formula; space group; case; functional; remark; electron effective mass [m_e]
ordered AlAs0.375Sb0.625; R3m; -; DFT-PBEsol; -; 0.10
C2H8N2; P21/c; at 2 GPa; r²SCAN+D3(BJ); -; 0.59
Ba2Cu2Cd2O5 (barium copper cadmium oxide); C2/m; -; DFT-PBEsol; -; 0.55
Pb3Nb2O8 (lead niobium oxide); R-3m; -; DFT-r2SCAN; -; 1.65
C16H2Br2F10N4; P-1; at 2 GPa; vdW-DF2; doubtful; 6.94
SnH3Cl; Cmc21; -; rVV10; -; 0.42
Ca4SbBr5; C2/m; +1.5% uniaxial strain along [010]; DFT-HSE06; -; 0.48
fergusonite LaNbO4; C2/c; +0.75% shear strain between [100] and [010]; DFT-PBEsol; doubtful; 1.22
Cu2GeSSe2; Cmc21; -; r²SCAN+rVV10; -; 0.07
Li2MnSnSe4 (lithium manganese tin selenide); I-4; +1.5% biaxial strain in the (110) plane; DFT-r2SCAN; -; 0.56
Sn2Hg2ZnSe5; I-4m2; -; DFT-PBEsol; doubtful: the gap is so narrow that the bands may be inverted; 0.36
Na4TeO5; I4; -0.5% biaxial strain in the (110) plane; SCAN; -; 0.49